When a rhenium-on-yttrium substitution ($\mathrm{Re_{Y}}$) in YAl$_3$N$_4$ (#8) (alloy with an ordered atomic arrangement) is calculated with r2SCAN with HSE06 band edges (remark: such peaks were too low in GaN), the PL peak position for radiative hole capture by the +1 charge state is 1.32 eV. We ran r2SCAN with HSE06 band edges + a polaron self-interaction correction on Ba on Al's site in ScAl7N8 (Cm) (an ordered alloy, on the 2a site with 4 N neighbours at a mean 1.91 Å) (remark: such peaks were too low in GaN; this method missed its lab check on levels) and found that its emission maximum assuming radiative electron capture by a center of charge 0 is 2.97 eV. We ran r2SCAN with HSE06 band edges on a rhenium-on-indium substitution ($\mathrm{Re_{In}}$) in ordered In$_{0.25}$Al$_{0.75}$P (#215) (alloy with an ordered atomic arrangement) (remark: such peaks were too low in GaN) and found that its emission maximum assuming radiative electron capture by a center of charge +1 is 1.31 eV. When a potassium-on-lithium substitution ($\mathrm{K_{Li}}$) in ferroelectric LiNbO$_3$ is calculated with r2SCAN with HSE06 band edges (remark: the carriers may be the host's own; a charge may not be stable; such peaks were too low in GaN), the emission maximum assuming radiative electron capture by a center of charge +4 is 0.90 eV. We ran r2SCAN with HSE06 band edges on a hydrogen-on-selenium substitution ($\mathrm{H_{Se}}$) in ordered ZnSe$_{0.25}$S$_{0.75}$ (#215) (alloy with an ordered atomic arrangement) (remark: such peaks were too low in GaN; this method missed its lab check on levels) and found that its PL peak position for radiative hole capture by the -1 charge state is 1.20 eV. When a sulfur-on-oxygen substitution ($\mathrm{S_{O}}$) in ordered Mg$_{0.5}$Zn$_{0.5}$O (#26) (ordered alloy, substitution at a 2a site surrounded by 2 magnesium and 2 zinc atoms, on average 1.98 Å away) is calculated with r2SCAN with HSE06 band edges (remark: such peaks were too low in GaN), the emission maximum assuming radiative electron capture by a center of charge +1 is 2.58 eV. We ran r2SCAN with HSE06 band edges on a niobium-on-aluminum substitution ($\mathrm{Nb_{Al}}$) in rhombohedral LaAlO$_3$ (#167) (remark: such peaks were too low in GaN) and found that its PL peak position for radiative hole capture by the +1 charge state is 3.07 eV. We ran r2SCAN with HSE06 band edges on interstitial Pd in YAG (Y3Al5O12) (Ia-3d) (remark: a lower state may be missing; such peaks were too low in GaN) and found that its PL peak position for radiative hole capture by the 0 charge state is 2.12 eV. When an antimony-on-zinc substitution ($\mathrm{Sb_{Zn}}$) in sphalerite (ZnS) is calculated with r2SCAN with HSE06 band edges (remark: such peaks were too low in GaN), the PL peak position for radiative hole capture by the 0 charge state is 1.60 eV. When a cobalt interstitial ($\mathrm{Co_{i}}$) in ordered Mg$_{0.25}$Zn$_{0.75}$Se (#215) (alloy with an ordered atomic arrangement) is calculated with r2SCAN with HSE06 band edges (remark: a lower state may be missing; such peaks were too low in GaN), the emission maximum assuming radiative electron capture by a center of charge +2 is 1.44 eV. We ran r2SCAN+rVV10 with HSE06 band edges on a platinum-on-germanium substitution ($\mathrm{Pt_{Ge}}$) in cristobalite-like GeSe$_2$ (#122) (remark: a lower state may be missing; such peaks were too low in GaN) and found that its emission maximum assuming radiative electron capture by a center of charge 0 is 1.12 eV. We ran r2SCAN+rVV10 with HSE06 band edges on a zirconium-on-magnesium substitution ($\mathrm{Zr_{Mg}}$) in ordered Mg$_{0.5}$Zn$_{0.5}$Se (#115) (alloy with an ordered atomic arrangement) (remark: such peaks were too low in GaN) and found that its PL peak position for radiative hole capture by the +1 charge state is 1.24 eV. We ran r2SCAN with HSE06 band edges on interstitial Ni in B-Nb2O5 (C2/c) (remark: a lower state may be missing; a charge may not be stable; such peaks were too low in GaN) and found that its emission maximum assuming radiative electron capture by a center of charge +3 is 1.60 eV. When a ruthenium-on-gallium substitution ($\mathrm{Ru_{Ga}}$) in luzonite Ga$_{0.75}$Al$_{0.25}$As (#215) (alloy with an ordered atomic arrangement) is calculated with r2SCAN with HSE06 band edges (remark: such peaks were too low in GaN), the emission maximum assuming radiative electron capture by a center of charge +1 is 0.72 eV. We ran r2SCAN with HSE06 band edges on a chromium interstitial ($\mathrm{Cr_{i}}$) in ordered Hf$_{0.5}$Zr$_{0.5}$O$_2$ (#4) (alloy with an ordered atomic arrangement) (remark: a lower state may be missing; such peaks were too low in GaN) and found that its PL peak position for radiative hole capture by the +2 charge state is 2.49 eV. We ran r2SCAN with HSE06 band edges on a copper-on-titanium substitution ($\mathrm{Cu_{Ti}}$) in tetragonal BaTiO$_3$ (remark: the perfect host is probably unstable at 0 K; such peaks were too low in GaN; this method missed its lab check on levels) and found that its emission maximum assuming radiative electron capture by a center of charge -1 is 1.24 eV. When a gold interstitial ($\mathrm{Au_{i}}$) in ordered Ga$_{0.125}$Al$_{0.875}$N (#8) (alloy with an ordered atomic arrangement) is calculated with r2SCAN with HSE06 band edges (remark: a lower state may be missing; not converged with the cell's size; a charge may not be stable; such peaks were too low in GaN), the PL peak position for radiative hole capture by the 0 charge state is 3.14 eV.